DFT results

Q: What does r²SCAN give for NbMoSi₃C₅ [R3m]?
A: The mean atomic volume is 11.6 A^3/atom.

Q: What does r²SCAN give for TiIr₂Al₅ [I4/mmm]?
A: The C33 is 224.2 GPa, the C44 is 101.9 GPa, the Poisson's ratio νH in the Hill approximation is 0.232, the longitudinal sound speed in the polycrystalline material is 5.983 km/s, the aggregate shear-wave velocity VS is 3.536 km/s and the Debye temperature from elastic constants is 474.0 K.